{"compound": "beta-Si3N4", "space_group": "P63/m", "system": "Tc_Si, charge -2, spin 1/2, about C1 symmetry, nucleus: Tc with 5 N at 1.96 to 2.45 Å, part of the defect and with the most spin", "method": "DD-PBE0 on HSE06 geometries", "remark": "not checked against measurements", "⁹⁹Tc quadrupole coupling χ = eQV_zz/h [MHz]": 47.8}